## RuSi (Pm-3m), interstitial Ni
optB86b-vdW on r2SCAN geometries results
remark: not checked against measurements
Ni defect formation energy (reference: elemental bulk Ni): 5.23 eV

## gas-phase conversion of RuOClF₃ to RuOCl₂F₂ via protonolysis by HCl with release of HF
PW6B95-D3(BJ)//ωB97X-D3(BJ) results
remark: the same calculation in ωB97M-V missed its lab check on activation energies
298 K activation enthalpy for the singlet channel measured from the separated-reactant asymptote: 31.1 kJ/mol

## 4H-SiC(112̄0) covered with hydrogen except at the reacting site, band of the bend of SiH bonded to three C (6 modes per cell) beside the reacting site before the step SiH4(g) → SiH3* + H* (at two bonded surface atoms (bare Si and bare C)), in-plane cell area of 1.1 nm²
GGA-PBEsol results
remark: less sure, as it couples to atoms that were held
harmonic vibrational frequency (intensity-weighted average): 753 cm⁻¹

## rutile GeO₂, point defect N(O), total magnetic moment 0 μB for q = +3 and 1 μB for q = +2
HISS results
remark: it has rearranged away from the named sites; one charge is never the lowest (negative U); the same atoms are lower as another defect; a lower electronic state was found; one vibration describes it poorly; such values missed their lab check
Huang-Rhys parameter for charge state +3, from the relaxed geometry of charge state +2: 44
effective phonon energy ħΩ in charge state +3, along the +3/+2 configuration coordinate: 56 meV
effective phonon energy ħΩ in charge state +2, along the +3/+2 configuration coordinate: 44 meV

## Ge(111), with one H on each top Ge atom, etch step (*Ge)GeH(OH)2 → *GeH + Ge(OH)2(g) (Ge(OH)2 leaving), 1.25 nm² cell
rev-vdW-DF2//r2SCAN+rVV10 results
remark: r2SCAN+rVV10 missed its lab check on barriers
forward barrier height ΔE‡: 1.68 eV
backward activation energy Ea,b (adsorbed products as reference): 1.25 eV

## TaN (P-6m2), dissolved Rh, rich limits set by the pure elements or spontaneous vacancies, ignoring other compounds
PBEsol on r2SCAN geometries results
remark: not checked against measurements
activation energy for interstitial diffusion at equilibrium under Ta-rich conditions, referenced to the most stable site: 9.74 eV
activation energy for interstitial diffusion at equilibrium under N-rich conditions, referenced to the most stable site: 12.41 eV

## Hf on Si's site near the interface of monoclinic HfO2(001) on amorphous SiO2, 1.6 Å into the amorphous SiO2 from interface 2, at a site bonded to 4 O, Fermi level at the VBM of monoclinic HfO2, against hcp Hf and Si
r²SCAN results
remark: one site in one model; includes a wider rearrangement of the stack; not checked against measurements
defect formation energy in charge state -1: 4.65 eV

## bare m-WO₃(001), band of the W-O stretch of O bonded to Hf and W (one mode per cell) at the reacting site after the step HfCl4 → HfCl3* + Cl*, in-plane cell area of 1.1 nm²
r2SCAN+rVV10 results
remark: the product may have lower forms
average bond length for the stretching mode: 1.807 Å
axial component of the bond's Cartesian interatomic force constant: 28.1 eV/Å²